Computed values

* cubic PdW3 (space group #223): PET-OMat-S (machine-learned potential) Voigt-Reuss-Hill Poisson ratio ν_VRH 0.409, polycrystalline longitudinal sound velocity 4.362 km/s, S-wave velocity of the polycrystalline material 1.708 km/s, θD from elastic constants 229.1 K